Computed values

Calculations on La$_2$CoGa$_8$ (P4/mmm) (under uniaxial strain of +2% in the [100] direction, other dimensions fixed) with PET-OMat-S (machine-learned potential) yield a strain-induced change in total energy of 3.019 meV per atom and a uniaxial stress σ (positive in tension) of 2.312 GPa.
With PET-OMat-S (machine-learned potential), we obtain for Tl2NbO3F (I4mm) (-1.5% uniaxial strain along [100]) a strain-induced change in total energy of 1.633 meV per atom and a uniaxial stress σ (positive in tension) of -1.928 GPa.